First-principles data

Ca2MgSe3 (Immm) | r2SCAN meta-GGA | largest phonon frequency in the Brillouin zone: 285 cm-1 | highest LO phonon frequency at Γ: 285 cm-1 | centroid of the phonon DOS: 152 cm-1 | Debye temp. (from avg. phonon frequency): 292 K | widest phononic band gap: 0 cm-1 | zero-point vibrational energy (ZPVE): 28.3 meV per atom
BaGa4O7 (P63/m) | r2SCAN meta-GGA | largest phonon frequency in the Brillouin zone: 819 cm-1 | centroid of the phonon DOS: 359 cm-1 | Debye temp. (from avg. phonon frequency): 688 K | widest phononic band gap: 69 cm-1 | zero-point vibrational energy (ZPVE): 66.7 meV per atom | mass-specific isochoric heat capacity at 298 K: 0.432 kJ/(kg K)
NiPtGeO6 (P-31c) | r2SCAN+U (remark: may be too low, without LO-TO splitting) | largest phonon frequency in the Brillouin zone: 683 cm-1
YSbF8 (P21/m) | r2SCAN meta-GGA | largest phonon frequency in the Brillouin zone: 722 cm-1 | highest LO phonon frequency at Γ: 722 cm-1 | centroid of the phonon DOS: 299 cm-1 | Debye temp. (from avg. phonon frequency): 574 K | widest phononic band gap: 89 cm-1 | zero-point vibrational energy (ZPVE): 55.6 meV per atom
Cs2B12H12 (Fm-3) | r2SCAN meta-GGA | largest phonon frequency in the Brillouin zone: 2587 cm-1 | centroid of the phonon DOS: 970 cm-1 | Debye temp. (from avg. phonon frequency): 1860 K | widest phononic band gap: 1449 cm-1 | zero-point vibrational energy (ZPVE): 180.3 meV per atom | mass-specific isochoric heat capacity at 298 K: 0.607 kJ/(kg K)
RbSb(SO4)F2 (Pna21) | r2SCAN meta-GGA | largest phonon frequency in the Brillouin zone: 1252 cm-1 | highest LO phonon frequency at Γ: 1252 cm-1 | centroid of the phonon DOS: 375 cm-1 | Debye temp. (from avg. phonon frequency): 718 K | widest phononic band gap: 289 cm-1 | zero-point vibrational energy (ZPVE): 69.7 meV per atom
Mg(BF4)2 (C2/m) | r2SCAN+rVV10 | largest phonon frequency in the Brillouin zone: 1346 cm-1 | highest LO phonon frequency at Γ: 1343 cm-1 | centroid of the phonon DOS: 463 cm-1 | Debye temp. (from avg. phonon frequency): 888 K | widest phononic band gap: 160 cm-1 | zero-point vibrational energy (ZPVE): 86.1 meV per atom
CaBO2(OH) (P21/c) | r2SCAN meta-GGA | largest phonon frequency in the Brillouin zone: 2936 cm-1 | centroid of the phonon DOS: 709 cm-1 | Debye temp. (from avg. phonon frequency): 1360 K | widest phononic band gap: 1259 cm-1 | zero-point vibrational energy (ZPVE): 131.8 meV per atom | mass-specific isochoric heat capacity at 298 K: 0.846 kJ/(kg K)
SnSbF5 (Cc) | r2SCAN meta-GGA | largest phonon frequency in the Brillouin zone: 615 cm-1 | highest LO phonon frequency at Γ: 615 cm-1 | centroid of the phonon DOS: 212 cm-1 | Debye temp. (from avg. phonon frequency): 406 K | widest phononic band gap: 70 cm-1 | zero-point vibrational energy (ZPVE): 39.4 meV per atom
AgBi2RuO8 (Cmmm) | r2SCAN meta-GGA (remark: may be too low, without LO-TO splitting) | largest phonon frequency in the Brillouin zone: 670 cm-1
CdBeSe2 (Pna21) | r2SCAN meta-GGA | largest phonon frequency in the Brillouin zone: 517 cm-1 | highest LO phonon frequency at Γ: 517 cm-1 | centroid of the phonon DOS: 214 cm-1 | Debye temp. (from avg. phonon frequency): 411 K | widest phononic band gap: 207 cm-1 | zero-point vibrational energy (ZPVE): 39.8 meV per atom
monoclinic EuI2 | r2SCAN+rVV10 | largest phonon frequency in the Brillouin zone: 135 cm-1 | highest LO phonon frequency at Γ: 135 cm-1 | centroid of the phonon DOS: 73 cm-1 | Debye temp. (from avg. phonon frequency): 141 K | widest phononic band gap: 0 cm-1 | zero-point vibrational energy (ZPVE): 13.7 meV per atom
GeTeSe (P21/m) | r2SCAN+rVV10 (remark: may be too low, without LO-TO splitting) | largest phonon frequency in the Brillouin zone: 234 cm-1
NaVO2 (C2/m) | r2SCAN+U | largest phonon frequency in the Brillouin zone: 652 cm-1 | highest LO phonon frequency at Γ: 652 cm-1 | centroid of the phonon DOS: 345 cm-1 | Debye temp. (from avg. phonon frequency): 662 K | widest phononic band gap: 0 cm-1 | zero-point vibrational energy (ZPVE): 64.2 meV per atom
AgAlGeS4 (I-4) | r2SCAN meta-GGA | largest phonon frequency in the Brillouin zone: 471 cm-1 | highest LO phonon frequency at Γ: 471 cm-1 | centroid of the phonon DOS: 233 cm-1 | Debye temp. (from avg. phonon frequency): 447 K | widest phononic band gap: 40 cm-1 | zero-point vibrational energy (ZPVE): 43.3 meV per atom
CrP2Se6 (R3) | r2SCAN+rVV10 | largest phonon frequency in the Brillouin zone: 496 cm-1 | centroid of the phonon DOS: 189 cm-1 | Debye temp. (from avg. phonon frequency): 362 K | widest phononic band gap: 98 cm-1 | zero-point vibrational energy (ZPVE): 35.1 meV per atom | mass-specific isochoric heat capacity at 298 K: 0.348 kJ/(kg K)